Calculations on interstitial C in zinc-blende GaAs (space group F-43m) (charge 0, spin 1, about Cs symmetry, nucleus: As with 4 Ga at 2.42 to 2.46 Å, 4.92 Å from the atom with the most spin, mean of 2 alike) with PBEsol on HSE06 geometries (remark: the isotropic part lacks core polarization; in a test radical the isotropic part was over 25% off the all-electron value) yield a ⁷⁵As isotropic hyperfine coupling constant a_iso of 33.2 MHz and a b(⁷⁵As) (anisotropic hf term, A∥ = a + 2b) of 5.79 MHz.